Computed values

Within PET-MAD-S 1.6 (machine-learned potential), Hg2AsI [R3m] is found to have an E_f of -0.16 eV/atom.
Within PET-MAD-S 1.6 (machine-learned potential), AlSc2N3 (aluminum scandium nitride) [C2/m] (ordered C2/m structure with 50% unlike-atom pairs) is found to have an E_f of -1.87 eV/atom.
Within SevenNet-0 (machine-learned potential), Hg2AsBr [R3m] (remark: doubtful: it includes the strain energy of another functional's geometry) is found to have an E_f of -0.20 eV/atom.
AuInF4 (gold indium fluoride) [Cmmm] was studied in PET-MAD-S 1.6+D3(BJ) (machine-learned potential), where its E_f equals -1.90 eV/atom.
Mg4GaSb (magnesium gallium antimonide) [R-3m] was studied in PET-MAD-S 1.6 (machine-learned potential), where its E_f equals -0.31 eV/atom.
GeSb2Se2Te2 [I-4m2] was studied in LAK (remark: doubtful: it includes the strain energy of another functional's geometry), where its E_f equals 0.09 eV/atom.
Zn5S3SeTe [Imm2] was studied in rev-vdW-DF2 (remark: doubtful: it includes the strain energy of another functional's geometry), where its E_f equals -0.74 eV/atom.
Within DFT (PBE), Cd2SeTe [P-4m2] is found to have an E_f of -0.49 eV/atom.
Cu2HgBr4 (copper mercury bromide) [I-42m] was studied in PET-OMAD-S (machine-learned potential), where its E_f equals -0.44 eV/atom.
BiNbSe4 (bismuth niobium selenide) [P-4m2] was studied in DFT (PBE) (remark: doubtful: it includes the strain energy of another functional's geometry), where its E_f equals -0.33 eV/atom.
A two-dimensional crystal of WSSe was studied in DFT (PBE), where its E_f equals -0.68 eV/atom.
Within SevenNet-l3i5 (machine-learned potential), intermetallic RuCoNi2 [C2/m] is found to have an E_f of 0.12 eV/atom.